First-principles data

wurtzite GaN (P63mc), As on N's site next to Zn on Ga's site, charge 0, spin 1/2, about Cs symmetry, nucleus: Ga with 4 N at 1.93 to 1.95 Å, 5.0 Å from the atom with the most spin, mean of 2 alike by HSE06 (remark: the isotropic part lacks core polarization) -> isotropic hf interaction constant a of ⁶⁹Ga 10.1 MHz, ⁶⁹Ga anisotropic hyperfine parameter b (A∥ = a + 2b) 2.03 MHz
beta-gallium(III) oxide (C2/m), Mg-for-Ga substitution next to a Fe-for-Ga substitution, charge +1, spin 3/2, on the Ga site with 6 O at a mean 2.00 Å and the Ga site with 6 O at a mean 2.00 Å, about C1 symmetry, nucleus: Ga with 6 O at 1.92 to 2.12 Å, 3.09 Å from the atom with the most spin by HSE06 (remark: the ground state is unsure; the isotropic part lacks core polarization) -> isotropic hf interaction constant a of ⁶⁹Ga 8.23 MHz, ⁶⁹Ga anisotropic hyperfine parameter b (A∥ = a + 2b) 1.03 MHz